Formula	Space group	Method	Magnetic moment per atom [μB/atom]
Cr3MnGa2	P4mm	r²SCAN	0.09
CrMnP2	Pmn21	r²SCAN	0.25
CaNpS3	Pnma	r²SCAN	0.60
LiBi2MnO6	R3	r2SCAN+U	0.00